Simulation summary

formula, symmetry, system, theory, Bader charge on Cr for defect charge state q = +1 [e], Bader charge on Cr for defect charge state q = 0 [e], Bader charge on Cr for defect charge state q = -1 [e]
Ga7AlAs8, F-43m, "Cr on Al's site, an ordered alloy", r2SCAN, 1.03, 1.01, 0.93